{"compound": "Ti4Ag3Hg", "space_group": "I4/mmm, no. 139", "method": "r2SCAN", "mass density [g/cm3]": 8.653, "mean nearest-neighbour distance [Å]": 2.847, "unit-cell parameter a [Å]": 5.694, "c [Å]": 8.473, "average nearest-neighbor distance at the 12-coordinate Ag site [Å]": 2.897}
{"compound": "HfGaAs", "space_group": "P4/nmm, no. 129", "method": "r2SCAN", "mass density [g/cm3]": 9.559, "mean nearest-neighbour distance [Å]": 2.681, "unit-cell parameter a [Å]": 3.729, "c [Å]": 8.073, "average nearest-neighbor distance at the 9-coordinate Hf site [Å]": 2.838}
{"compound": "Pb4CdTe5", "space_group": "I4/mmm", "method": "HSE06", "mass density [g/cm3]": 7.846, "mean nearest-neighbour distance [Å]": 3.112, "unit-cell parameter a [Å]": 4.573, "c [Å]": 31.96, "average nearest-neighbor distance at the 6-coordinate Cd site [Å]": 3.154}
{"compound": "InAl2Se3", "space_group": "C2/m, no. 12", "method": "r2SCAN+D3(BJ)", "mass density [g/cm3]": 4.198, "mean nearest-neighbour distance [Å]": 2.462, "unit-cell parameter a [Å]": 17.47, "length of lattice vector b [Å]": 3.803, "c [Å]": 9.979, "∠(a, c) of the conventional cell [deg]": 104.5}
{"compound": "Ti4AuGaC2", "space_group": "P-6m2, no. 187", "method": "r2SCAN", "mass density [g/cm3]": 7.294, "mean nearest-neighbour distance [Å]": 2.294, "unit-cell parameter a [Å]": 3.064, "c [Å]": 13.50, "average nearest-neighbor distance at the 12-coordinate Ga site [Å]": 2.940}
{"compound": "KBa2AsO5", "space_group": "Immm, no. 71", "method": "r2SCAN", "mass density [g/cm3]": 5.362, "mean nearest-neighbour distance [Å]": 2.160, "unit-cell parameter a [Å]": 3.978, "length of lattice vector b [Å]": 6.278, "c [Å]": 11.62, "average nearest-neighbor distance at the 6-coordinate As site [Å]": 1.893}
{"compound": "Ta2W2S7Se", "space_group": "P3m1", "method": "r2SCAN+rVV10", "mass density [g/cm3]": 7.507, "mean nearest-neighbour distance [Å]": 2.452, "unit-cell parameter a [Å]": 3.318, "c [Å]": 23.96, "average nearest-neighbor distance at the 6-coordinate W site [Å]": 2.430}
{"compound": "Cs2Na2Mg4Sb3As", "space_group": "I4mm, no. 107", "method": "r2SCAN", "mass density [g/cm3]": 3.527, "mean nearest-neighbour distance [Å]": 3.065, "unit-cell parameter a [Å]": 6.629, "c [Å]": 18.20, "avg. distance from Sb to its 4 NNs [Å]": 2.896, "avg. distance from As to its 4 NNs [Å]": 2.754}
{"compound": "WNbC2", "space_group": "R3m, no. 160", "method": "r2SCAN", "mass density [g/cm3]": 11.44, "mean nearest-neighbour distance [Å]": 2.178, "unit-cell parameter a [Å]": 3.059, "c [Å]": 16.17, "average nearest-neighbor distance at the 6-coordinate W site [Å]": 2.180}
{"compound": "SnI3", "space_group": "C2/m, no. 12", "method": "r2SCAN+D3(BJ)", "mass density [g/cm3]": 4.251, "mean nearest-neighbour distance [Å]": 2.691, "unit-cell parameter a [Å]": 7.446, "length of lattice vector b [Å]": 12.90, "c [Å]": 8.463, "∠(a, c) of the conventional cell [deg]": 106.3}
{"compound": "SbGaSO6", "space_group": "P312, no. 149", "method": "r2SCAN", "mass density [g/cm3]": 5.404, "mean nearest-neighbour distance [Å]": 1.785, "unit-cell parameter a [Å]": 4.859, "c [Å]": 4.803, "average nearest-neighbor distance at the 6-coordinate Sb site [Å]": 2.318}
{"compound": "NiSnIn", "space_group": "Imma, no. 74", "method": "r2SCAN", "mass density [g/cm3]": 8.169, "mean nearest-neighbour distance [Å]": 2.682, "unit-cell parameter a [Å]": 6.147, "length of lattice vector b [Å]": 6.229, "c [Å]": 6.205, "average nearest-neighbor distance at the 10-coordinate Sn site [Å]": 2.931}
{"compound": "Sr3BaS4", "space_group": "P4/mmm, no. 123", "method": "HSE06", "mass density [g/cm3]": 3.785, "mean nearest-neighbour distance [Å]": 3.016, "unit-cell parameter a [Å]": 4.347, "c [Å]": 12.27, "average nearest-neighbor distance at the 6-coordinate Ba site [Å]": 3.099}
{"compound": "Hf3NbCN3", "space_group": "Pm-3m", "method": "r2SCAN", "mass density [g/cm3]": 12.21, "mean nearest-neighbour distance [Å]": 2.263, "unit-cell parameter a [Å]": 4.527, "average nearest-neighbor distance at the 6-coordinate Nb site [Å]": 2.263}
{"compound": "IrCo4", "space_group": "I4/m, no. 87", "method": "r2SCAN", "mass density [g/cm3]": 12.05, "mean nearest-neighbour distance [Å]": 2.513, "unit-cell parameter a [Å]": 5.714, "c [Å]": 3.612, "average nearest-neighbor distance at the 12-coordinate Co site [Å]": 2.553}
{"compound": "Cr2Pt4NiPd", "space_group": "I4/mmm", "method": "r2SCAN", "mass density [g/cm3]": 15.30, "mean nearest-neighbour distance [Å]": 2.711, "unit-cell parameter a [Å]": 5.480, "c [Å]": 7.585, "avg. distance from Ni to its 12 NNs [Å]": 2.721, "avg. distance from Pd to its 12 NNs [Å]": 2.721}